Calculated properties

According to r2SCAN, H bound to the Al vacancy in AlSc [Pm$\bar{3}$m] (H coordination: 1 Al + 4 Sc) has a Bader charge of H of -0.90 e and a Bader volume of H of 9.3 Å³.
At the r2SCAN level, H in an interstitial site at the coherent twin boundary with (111) twin plane in BP [F$\bar{4}$3m] (rotation-type twin, total supercell charge +1) shows a Bader charge of H (on the lowest site in the fault) of -0.56 e, a distance from H to its nearest atom (on the lowest site in the fault) of 1.301 Å, a Bader charge of H (far from the fault) of -0.57 e and a distance from H to its nearest atom (far from the fault) of 1.292 Å.
According to r2SCAN, an O vacancy holding one H in amorphous In-Ga-Zn oxide (In:Ga:Zn = 1:2:1) (charge 0, with H bonded to Ga at 1.59 Å, In at 1.97 Å, and 2.64 Å from the nearest O) (remark: a learned potential made the glass) has a Bader charge of H of -0.45 e.
At the r2SCAN level, H_i in amorphous InGaZnO$_{4}$ generated with a cooling rate of 3 K/ps (0 charge state, H–Zn and H–Ga bond lengths 1.69 and 2.10 Å, shortest H···O distance 2.20 Å) (remark: a learned potential made the glass) shows a Bader charge of H of -0.14 e.
According to r2SCAN, the H interstitial in HfN [Fm$\bar{3}$m] (most favorable position, H surrounded by 4 Hf and 4 N atoms) has a Bader charge of H of -0.52 e and a Bader volume of H of 3.4 Å³.
At the r2SCAN level, hydrogen-occupied oxygen vacancy (one H) in a-In-Ga-Zn-O, metal atomic ratio In:Ga:Zn = 1:1:2 (charge state q = 0, H with one Zn neighbor at 1.80 Å, In neighbors at 1.87 and 2.38 Å and the closest O 2.63 Å away) (remark: a learned potential made the glass) shows a Bader charge of H of -0.43 e.
At the r2SCAN level, interstitial hydrogen in amorphous indium zinc oxide (In:Zn = 2:1) (0 charge state, H–Zn and H–In bond lengths 1.72 and 2.30 Å, shortest H···O distance 2.40 Å) (remark: a learned potential made the glass) shows a Bader charge of H of -0.20 e.
At the r2SCAN level, H trapped at a vacancy in Nb [Im-3m] (H next to 5 Nb) shows a Bader charge of H of -0.58 e and a Bader volume of H of 6.1 Å³.